Simulation summary

DD-r²SCAN gives a substitutional N impurity next to a substitutional Ge impurity in diamond cubic Si (Fd-3m) (lowest-energy structure taken separately for each charge) a lowest principal value of the elastic dipole (positive if it expands the crystal) (charge -1, Fermi level at the valence band top) of -19.3 eV, a middle principal value of the elastic dipole (positive if it expands the crystal) (charge -1, Fermi level at the valence band top) of -19.3 eV and a highest principal value of the elastic dipole (positive if it expands the crystal) (charge -1, Fermi level at the valence band top) of 2.0 eV.
hybrid DFT (HSE06) predicts that a Co-on-In substitution in bixbyite In2O3 (Ia-3) (lowest-energy structure taken separately for each charge) (remark: the supercell may bias an open shell's anisotropy; not checked against measurements) has a lowest principal value of the elastic dipole (positive if it expands the crystal) (charge +1, Fermi level at the valence band top) of -14.1 eV, a middle principal value of the elastic dipole (positive if it expands the crystal) (charge +1, Fermi level at the valence band top) of -14.1 eV and a highest principal value of the elastic dipole (positive if it expands the crystal) (charge +1, Fermi level at the valence band top) of -10.2 eV.
DD-r²SCAN gives a vacant In site in CuAu-I ordered InGaAs2 (ordered alloy, ground-state structure in each charge state) (remark: not checked against measurements) a lowest principal value of the elastic dipole (positive if it expands the crystal) (charge -2, Fermi level at the valence band top) of -18.0 eV, a middle principal value of the elastic dipole (positive if it expands the crystal) (charge -2, Fermi level at the valence band top) of -9.8 eV and a highest principal value of the elastic dipole (positive if it expands the crystal) (charge -2, Fermi level at the valence band top) of -3.4 eV.
hybrid DFT (HSE06) gives a vacant O site next to a C-on-O substitution in β-Ga2O3 (C2/m) (lowest-energy structure taken separately for each charge) (remark: not checked against measurements) a lowest principal value of the elastic dipole (positive if it expands the crystal) (charge +2, Fermi level at the valence band top) of -1.0 eV, a middle principal value of the elastic dipole (positive if it expands the crystal) (charge +2, Fermi level at the valence band top) of 10.0 eV and a highest principal value of the elastic dipole (positive if it expands the crystal) (charge +2, Fermi level at the valence band top) of 15.0 eV.
DD-r²SCAN gives a Si-on-Al substitution next to a C-on-N substitution in wurtzite AlN (P6_3mc) (lowest-energy structure taken separately for each charge) (remark: the pair may not be bound; not checked against measurements) a lowest principal value of the elastic dipole (positive if it expands the crystal) (charge +2, Fermi level at the valence band top) of -6.2 eV, a middle principal value of the elastic dipole (positive if it expands the crystal) (charge +2, Fermi level at the valence band top) of 0.5 eV and a highest principal value of the elastic dipole (positive if it expands the crystal) (charge +2, Fermi level at the valence band top) of 13.1 eV.
DFT (r2SCAN) gives an Au-on-Ta substitution in WC-type TaN (remark: not checked against measurements) a lowest principal value of the elastic dipole (positive if it expands the crystal) of 1.2 eV, a middle principal value of the elastic dipole (positive if it expands the crystal) of 10.9 eV and a highest principal value of the elastic dipole (positive if it expands the crystal) of 10.9 eV.
RPBE gives the Nb–vacancy pair in cubic Al (Fm-3m) (lowest-energy state along the hop path) (remark: the same calculation in PBEsol missed its lab check) a lowest principal value of the elastic dipole (positive if it expands the crystal) of -3.6 eV, a middle principal value of the elastic dipole (positive if it expands the crystal) of -2.2 eV and a highest principal value of the elastic dipole (positive if it expands the crystal) of -2.2 eV.
DD-r²SCAN gives a Hg-on-Ga substitution in monoclinic Ga1 In1 O4 Zn1 (P2/m) (ordered cation distribution, stable (not metastable) configuration for each charge state) (remark: not checked against measurements) a lowest principal value of the elastic dipole (positive if it expands the crystal) (charge -1, Fermi level at the valence band top) of 12.0 eV, a middle principal value of the elastic dipole (positive if it expands the crystal) (charge -1, Fermi level at the valence band top) of 15.0 eV and a highest principal value of the elastic dipole (positive if it expands the crystal) (charge -1, Fermi level at the valence band top) of 18.3 eV.
hybrid DFT (HSE06) predicts that a Sn-on-Zr substitution in monoclinic ZrO2 (lowest-energy structure taken separately for each charge) (remark: not checked against measurements) has a lowest principal value of the elastic dipole (positive if it expands the crystal) (charge 0) of -3.2 eV, a middle principal value of the elastic dipole (positive if it expands the crystal) (charge 0) of -0.7 eV and a highest principal value of the elastic dipole (positive if it expands the crystal) (charge 0) of 2.4 eV.
DD-r²SCAN predicts that N on O's site next to N on O's site in α-Al2O3 (R-3c) (in its lowest form at each charge) (remark: the supercell may bias an open shell's anisotropy; not checked against measurements) has a lowest principal value of the elastic dipole (positive if it expands the crystal) (charge +1, Fermi level at the valence band top) of 0.8 eV, a middle principal value of the elastic dipole (positive if it expands the crystal) (charge +1, Fermi level at the valence band top) of 9.9 eV and a highest principal value of the elastic dipole (positive if it expands the crystal) (charge +1, Fermi level at the valence band top) of 17.7 eV.
hybrid DFT (HSE06) gives a Na-on-Ga substitution in wurtzite GaN (P6_3mc) (lowest-energy structure taken separately for each charge) (remark: not checked against measurements) a lowest principal value of the elastic dipole (positive if it expands the crystal) (charge 0) of 10.7 eV, a middle principal value of the elastic dipole (positive if it expands the crystal) (charge 0) of 10.9 eV and a highest principal value of the elastic dipole (positive if it expands the crystal) (charge 0) of 11.6 eV.
DFT (r2SCAN) gives a vacant C site in 4H-SiC (lowest-energy structure taken separately for each charge) (remark: not checked against measurements) a lowest principal value of the elastic dipole (positive if it expands the crystal) (charge 0) of -12.4 eV, a middle principal value of the elastic dipole (positive if it expands the crystal) (charge 0) of -8.2 eV and a highest principal value of the elastic dipole (positive if it expands the crystal) (charge 0) of 13.4 eV.
DFT (r2SCAN) gives a substitutional Mn impurity in α-Ti (remark: the same calculation in PBEsol missed its lab check) a lowest principal value of the elastic dipole (positive if it expands the crystal) of -2.0 eV, a middle principal value of the elastic dipole (positive if it expands the crystal) of -2.0 eV and a highest principal value of the elastic dipole (positive if it expands the crystal) of -1.5 eV.
hybrid DFT (HSE06) predicts that a native O interstitial next to interstitial H in monoclinic HfO2 (lowest-energy structure taken separately for each charge) (remark: not checked against measurements) has a lowest principal value of the elastic dipole (positive if it expands the crystal) (charge -1, Fermi level at the valence band top) of 3.0 eV, a middle principal value of the elastic dipole (positive if it expands the crystal) (charge -1, Fermi level at the valence band top) of 6.0 eV and a highest principal value of the elastic dipole (positive if it expands the crystal) (charge -1, Fermi level at the valence band top) of 9.7 eV.
hybrid DFT (HSE06) gives a vacant Al site in rhombohedral LaAlO3 (R-3c) (lowest-energy structure taken separately for each charge) (remark: rough, as the host's stress is far from linear; not checked against measurements) a lowest principal value of the elastic dipole (positive if it expands the crystal) (charge -3, Fermi level at the valence band top) of 11.9 eV, a middle principal value of the elastic dipole (positive if it expands the crystal) (charge -3, Fermi level at the valence band top) of 11.9 eV and a highest principal value of the elastic dipole (positive if it expands the crystal) (charge -3, Fermi level at the valence band top) of 13.2 eV.
hybrid DFT (HSE06) gives interstitial K in β-Si3N4 (lowest-energy state along the hop path) (remark: not checked against measurements) a lowest principal value of the elastic dipole (positive if it expands the crystal) (charge +1, Fermi level at the valence band top) of -2.2 eV, a middle principal value of the elastic dipole (positive if it expands the crystal) (charge +1, Fermi level at the valence band top) of 13.8 eV and a highest principal value of the elastic dipole (positive if it expands the crystal) (charge +1, Fermi level at the valence band top) of 13.8 eV.